According to AM05+U, ZrPd2O6 (P-31m) has a calculated band gap of 1.14 eV. At the AM05 level, CuInSiS4 (I-4) (on the lattice of CuInSiSe4) shows a calculated band gap of 1.04 eV. At the LAK level, Mg2NbRh4In (P4/mmm) shows a volume per atom of 16.2 Å³/atom. At the HSE06 hybrid DFT level, CaVO3 (R3c) (on the lattice of CaNbO3) shows a calculated band gap of 2.08 eV.